| compound | case | theory | remark | C_Q (e²qQ/h) of ¹⁷O [MHz] | η (EFG) |
|---|---|---|---|---|---|
| a-InGaZnO$_4$ (low density, 5.24 g/cc) | O atom (bonded to 2 Ga and 1 Zn; 3.86 Å from the defect) at an O vacancy holding two H (charge +2; as one H on metal and a hydroxyl; the missing O was bonded to 2 In and 2 Zn; nearest metals Zn at 1.9 Å, Zn at 2.0 Å, In at 2.3 Å, In at 2.7 Å and Ga at 3.5 Å) | r2SCAN | such values missed their lab check; a learned potential made the glass | 5.74 | 0.52 |